DFT results

crystal; symmetry; experimental value; method; remark; total magnetic moment per atom [μ_B/atom]
Ga(SO4)F; P1; -; r²SCAN+rVV10; -; 0.00
Co₂BeSi; P2₁, No. 4; -; r2SCAN meta-GGA; the magnetic order is undecided; 0.24
BaMg₄Ge₂; P4₂/mnm, No. 136; -; DFT (PBE); -; 0.00
MgS₂O₇; P1̄, No. 2; -; DFT (PBE); -; 0.00
Sc3Cl4; P21/m; -; r2SCAN meta-GGA; the magnetic order is undecided; 0.14
Mg₂Nb; P4/nmm, No. 129; -; r2SCAN meta-GGA; -; 0.00
CaPd₅; P6/mmm, No. 191; -; r2SCAN meta-GGA; -; 0.00
PbF₂; P4/nmm, No. 129; -; PBE0; -; 0.00
Mg₃SbO₆; R3, No. 146; -; DFT (PBE); -; 0.10
Fe₃Os₂; R3̄m, No. 166; -; r2SCAN meta-GGA; -; 0.52
Cs₃AuF₆; C2/m, No. 12; -; r2SCAN meta-GGA; -; 0.00
Cs4KLiGa2F12; R-3m; -; r2SCAN meta-GGA; -; 0.00
WFe2; P63/mmc; -; r2SCAN meta-GGA; -; 1.73
BaMg₂Sb₂; P3̄m1, No. 164; -; r²SCAN+rVV10; -; 0.00
Li₈PtO₆; R3̄, No. 148; -; r2SCAN meta-GGA; -; 0.00
LiTlZn2O4; I-42m; -; r2SCAN meta-GGA; -; 0.00
cubic K₃Bi; Fm3̄m, No. 225; -; r²SCAN+rVV10; -; 0.00
Ti₃Ni₄; R3̄, No. 148; -; r2SCAN meta-GGA; -; 0.00
Rb₂Ni₃Se₄; Fddd, No. 70; -; r2SCAN meta-GGA; -; 0.00
Ag₃F₄; P2₁/c, No. 14; -; r2SCAN meta-GGA; the magnetic order is undecided; 0.14
YOs2B2; Fddd; -; DFT (PBE); -; 0.00
CuMnTeO6; C2; -; r²SCAN+U; -; 0.22
BaIr₂B₂C; I4/mmm, No. 139; -; r2SCAN meta-GGA; -; 0.05
CuFe2O4; Cm; CuFe2O4 (inverse spinel, Fd-3m): saturation moment per atom 0.186 μB; r2SCAN meta-GGA; -; 0.43